First-principles data

Crystal	System	Method	Remark	Core-level Hf 4f7/2 binding-energy shift (relative to the substrate's own line) [eV]	Initial-state part of the Hf 4f7/2 shift (relative to the substrate's own line) [eV]	Final-state (screening) part of the Hf 4f7/2 shift (relative to the substrate's own line) [eV]
am-HfO₂ with a surface F concentration of 6.7 at./nm²	surface Hf atom (bonded to 3 O and 3 F, and to Br of the adsorbate; 2.7 Å below the adsorbate-free surface's top heavy atom) beside intact adsorbed HBr, adsorbed at a surface density of 0.84 × 10¹⁴ per cm²	r2SCAN ΔSCF on r2SCAN+rVV10 geometries	its lab check passed, but had no case like this; one small patch, and a learned potential made the glass; the surface is metastable, as it has a lower form; at best metastable, as a reacted form is lower; a bond of the surface opens; less sure for a transition metal in a compound	0.69	0.54	0.15